Computed values

LiScSe2 in R-3m | r2SCAN, of the electrons alone, at long wavelengths | birefringence: 0.385 | refractive index: 2.678
monoclinic K2PdSeS in C2/m | r2SCAN, of the electrons alone, at long wavelengths | birefringence: 1.011 | refractive index: 2.371